{"formula": "monoclinic Ge2Sb4S3Te5", "sg": "Cm", "case": "Cu dopant on a Ge site (site 2 of 2), 1 in 6", "xc": "CAM-B3LYP", "remark": "doubtful", "theoretical gap between filled and empty levels [eV]": 0.000, "net spin moment of the cell [μB]": 0.500, "largest spin moment on one atom [μB]": 0.049}
{"formula": "orthorhombic In2Ga2PAs3", "sg": "Fmm2", "case": "neutral vacant Ga site, 32-atom cell", "xc": "N12", "theoretical gap between filled and empty levels [eV]": 0.000}
{"formula": "Sn2Si5CGe6", "sg": "P1", "case": "neutral Ge vacancy (site 2 of 6), 28-atom cell", "xc": "HSE06 hybrid DFT", "theoretical gap between filled and empty levels [eV]": 0.000}
{"formula": "In2PAs", "sg": "Pmm2", "case": "neutral In vacancy (site 2 of 5), 32-atom cell", "xc": "HSE06 hybrid DFT", "remark": "doubtful: the moment doesn't fit the electron count, so bands are partly filled on this k-mesh", "theoretical gap between filled and empty levels [eV]": 0.000, "net spin moment of the cell [μB]": 1.5, "largest spin moment on one atom [μB]": 0.240}
{"formula": "orthorhombic MoO3", "case": "Mn dopant on a Mo site, 25% Mn", "xc": "mBEEF", "theoretical gap between filled and empty levels [eV]": 0.157}
{"formula": "RhAs3", "sg": "Im-3", "xc": "HSE06 hybrid DFT", "theoretical gap between filled and empty levels [eV]": 0.146}
{"formula": "trigonal SrSn2Se3", "sg": "P-3m1", "case": "As dopant on a Se site (next to 6 Sn), 1 in 12", "xc": "HSE06 hybrid DFT", "theoretical gap between filled and empty levels [eV]": 0.000}
{"formula": "4H-SiC", "sg": "P63mc", "case": "Na substituting for Si (site 2 of 2), 1 in 16", "xc": "HSE06 hybrid DFT", "theoretical gap between filled and empty levels [eV]": 0.000}
{"formula": "orthorhombic Ba5Pd2Sn", "sg": "Fmmm", "case": "neutral vacant Pd site (site 2 of 2), 32-atom cell", "xc": "HSE06 hybrid DFT", "remark": "doubtful: the moment doesn't fit the electron count, so bands are partly filled on this k-mesh", "theoretical gap between filled and empty levels [eV]": 0.000, "net spin moment of the cell [μB]": 1.497, "largest spin moment on one atom [μB]": 0.055}
{"formula": "SrTeO4", "sg": "I41/a", "case": "neutral Sr vacancy, 24-atom cell", "xc": "HSEsol", "theoretical gap between filled and empty levels [eV]": 0.000, "net spin moment of the cell [μB]": 2, "largest spin moment on one atom [μB]": 0.446}
{"formula": "Ga4Al4NP7", "sg": "Cm", "case": "neutral Ga-on-P antisite (site 3 of 7), 32-atom cell", "xc": "r2SCAN meta-GGA", "theoretical gap between filled and empty levels [eV]": 0.000}
{"formula": "fergusonite-type YVO4", "case": "Nb dopant on an Y site, 1 in 4", "xc": "HSE06 hybrid DFT", "theoretical gap between filled and empty levels [eV]": 2.009, "net spin moment of the cell [μB]": 2, "largest spin moment on one atom [μB]": 0.936}
{"formula": "triclinic As14Au2Te19", "sg": "P1", "case": "middle pair", "xc": "HSE06 hybrid DFT", "theoretical gap between filled and empty levels [eV]": 0.000}
{"formula": "Y4Sb3Bi", "sg": "Pm-3m", "xc": "HSE06 hybrid DFT", "theoretical gap between filled and empty levels [eV]": 0.000}
{"formula": "triclinic Cu4Zn2Sn2TeS5Se2", "sg": "P1", "case": "middle pair", "xc": "r2SCAN meta-GGA", "theoretical gap between filled and empty levels [eV]": 0.198}
{"formula": "chalcopyrite CuInS2", "case": "Mo dopant on a Cu site, 12.5% Mo", "xc": "GAM", "theoretical gap between filled and empty levels [eV]": 0.000}
{"formula": "monoclinic Hg3STe2", "sg": "Cm", "xc": "TASK", "theoretical gap between filled and empty levels [eV]": 0.000}
{"formula": "cubic UPdCu4", "sg": "F-43m", "case": "neutral vacant Pd site, 24-atom cell", "xc": "r2SCAN meta-GGA", "theoretical gap between filled and empty levels [eV]": 0.119}
{"formula": "monoclinic Nb3Ni5Sb5", "sg": "C2", "case": "neutral antisite Ni on the Sb sublattice (site 2 of 3), 26-atom cell", "xc": "rev-vdW-DF2", "theoretical gap between filled and empty levels [eV]": 0.000}
{"formula": "triclinic Sn2Ge2BSi7", "sg": "P1", "case": "close pair", "xc": "HSE06 hybrid DFT", "theoretical gap between filled and empty levels [eV]": 0.000}
{"formula": "orthorhombic In2Al2PAs3", "sg": "Amm2", "case": "neutral Al self-interstitial, 32-atom cell", "xc": "DFT-LDA", "theoretical gap between filled and empty levels [eV]": 0.000}
{"formula": "SnSb2Te4", "sg": "R-3m", "case": "Pt substituting for Sb, 1 in 8", "xc": "rVV10", "theoretical gap between filled and empty levels [eV]": 0.000}
{"formula": "ScCo", "sg": "Pm-3m", "case": "Ti substituting for Sc, 1 in 16", "xc": "HSE06 hybrid DFT", "remark": "doubtful: the moment doesn't fit the electron count, so bands are partly filled on this k-mesh", "theoretical gap between filled and empty levels [eV]": 0.000, "net spin moment of the cell [μB]": 4.753, "largest spin moment on one atom [μB]": 1.461}
{"formula": "HgZn3S4", "sg": "Pm", "case": "As substituting for S (site 3 of 4), 1 in 16", "xc": "HSE06 hybrid DFT", "theoretical gap between filled and empty levels [eV]": 0.000}